compound, symmetry, system, functional, result
HfSi3O8, P2, under biaxial strain of +0.75% in the (001) plane, PBE, d_max from O to its first coordination shell 2.021 Å; (001) out-of-plane strain -0.471 %
La3Y3TaNbO14, P1, under biaxial strain of +0.8% in the (001) plane, PBEsol, d_max from O to its first coordination shell 2.456 Å; (001) out-of-plane strain -0.450 %
Ta2O5, Cmmm, uniaxial [001] strain of +1.5%, PBE, d_max from O to its first coordination shell 2.222 Å; average lateral strain -0.097 %
Sr2PtO2S2, Imm2, under an applied pressure of 3 GPa, PBE, d_max from O to its first coordination shell 2.077 Å; ΔV/V -3.391 %
TiSi2O6, C2, under biaxial strain of -3% in the (001) plane, PBE, d_max from O to its first coordination shell 1.811 Å; (001) out-of-plane strain 0.515 %
Li4MoCrO8, Amm2, uniaxial [010] strain of -2.4%, PBEsol, d_max from O to its first coordination shell 2.039 Å; average lateral strain 0.527 %
GaAlO3, Cm, +0.75% biaxial strain in the (001) plane, PBEsol, d_max from O to its first coordination shell 2.056 Å; (001) out-of-plane strain -0.435 %
CdZnMn4O8, F222, under biaxial strain of -1.5% in the (001) plane, PBEsol, d_max from O to its first coordination shell 2.211 Å; (001) out-of-plane strain 2.266 %
TaNbO5, Pm, +1% biaxial strain in the (001) plane, PBEsol, d_max from O to its first coordination shell 2.150 Å; (001) out-of-plane strain -0.633 %
MoTeO6, Pmn2_1, under biaxial strain of -0.5% in the (010) plane, rev-vdW-DF2, d_max from O to its first coordination shell 1.997 Å; (010) out-of-plane strain 0.613 %
YScTa2O8, C2, under biaxial strain of +1.5% in the (001) plane, PBE, d_max from O to its first coordination shell 1.971 Å; (001) out-of-plane strain -1.339 %
Pb2SbNbO6, Amm2, +2% biaxial strain in the (010) plane, PBE, d_max from O to its first coordination shell 1.982 Å